With v2-sregTM, we obtain for Zr3VN4 (Pm-3m) (remark: not the ground state) a density of states within about 0.4 eV of the Fermi level of 0.382 states/eV per atom, a spin polarisation near the Fermi level of 27.83 % and a largest spin moment on one atom of 1.984 μB.
Calculations on a slab model of the (100) surface of MgHfBi (about 11 Å thick ({110} on the underlying tetragonal axes)) with DFT-PBEsol yield a density of states within about 0.2 eV of the Fermi level of 0.497 states/eV per atom.
Calculations on a (110)-oriented surface of tetragonal CoPt2 (I4_1/amd) (8.0 Å film) with DFT (r2SCAN) yield a magnetic moment of 0.97 μB per atom.
Calculations on In substituting for Ga in Ca5Ga2Al (Fmmm) (1 in 8) with r2SCAN+SOC (remark: doubtful: it includes the strain energy of another functional's geometry) yield a substitution energy of 0.13 eV.